Calculated properties

r2SCAN+rVV10 predicts that tungsten oxytrichloride [P42/mnm] has a mass density of 4.70 g/cm^3, a formation energy ΔEcp relative to the most competing phases of -21 meV/atom and a cohesive energy (E_coh) of 4.52 eV per atom. r2SCAN meta-GGA predicts that the sodium magnesium hydride NaMgH2 [P4/mmm] has a mass density of 1.48 g/cm^3, a formation energy ΔEcp relative to the most competing phases of 139 meV/atom and a cohesive energy (E_coh) of 1.98 eV per atom. r2SCAN+rVV10 gives the cesium copper palladium fluoride Cs2CuPdF6 [I4/mmm] a V/N of 15.8 Å^3/atom. DFT (PBE) gives SrMgGeSe4 [Ama2] a calculated direct gap Eg^dir of 1.74 eV. HSE06 hybrid DFT predicts that the rubidium platinum selenide Rb2Pt3Se4 [Fmmm] has a calculated direct gap Eg^dir of 2.13 eV. r2SCAN meta-GGA predicts that KYMn2O6 [Pmc21] has a V/N of 10.5 Å^3/atom. r2SCAN meta-GGA predicts that ScGa5(BO3)6 [P-1] has a mass density of 4.69 g/cm^3, a formation energy ΔEcp relative to the most competing phases of 6 meV/atom and a cohesive energy (E_coh) of 6.04 eV per atom. r2SCAN+rVV10 gives RbPbSbF6 [Imm2] a net magnetic moment μ of 0.00 μB/atom.